Formula & Case & Method & Remark & A$_{iso}$(²⁹Si) [MHz] & b(²⁹Si) (A∥ = a + 2b) [MHz] \\
\hline
silicon-I & substitutional niobium impurity, charge 0, spin 1/2, about D2d symmetry, nucleus: Si with 4 Si at 2.35 to 2.36 Å, 4.5 Å from the atom with the most spin, mean of 4 alike & HSE06 & the isotropic part lacks core polarization & 0.84 & 0.15 \\